First-principles data

Crystal	System	Theory	Remark	Result
Si(OEt)4 adsorbed on fluorinated monoclinic HfO2(-111), with 18.3 F per nm²	molecular adsorption, coverage 0.76 nm⁻²	r²SCAN+rVV10	the surface is metastable, as it has a lower form; a bond of the surface opens	deformation energy of the surface 2.03 eV; deformation energy of the adsorbate 0.55 eV; interaction energy of the deformed adsorbate and surface -4.41 eV; nonlocal dispersion term of the adsorption energy -0.36 eV
BCl3 adsorbed on bare α-quartz SiO2(0001), closed by siloxane bridges	coverage 0.70 per nm², intact	r²SCAN+rVV10	-	deformation energy of the surface 0.00 eV; deformation energy of the adsorbate 0.00 eV; interaction energy of the deformed adsorbate and surface -0.33 eV; nonlocal dispersion term of the adsorption energy -0.23 eV; zero-point energy change on adsorption 0.01 eV; highest harmonic wavenumber of the adsorbate 950 cm-1
Zr(OtBu)4 adsorbed on hydroxylated α-Al2O3(0001), with 15.3 bridging OH per nm²	molecular adsorption, coverage 0.73 nm⁻²	r²SCAN+rVV10	-	deformation energy of the surface 0.01 eV; deformation energy of the adsorbate 0.03 eV; interaction energy of the deformed adsorbate and surface -1.09 eV; nonlocal dispersion term of the adsorption energy -0.80 eV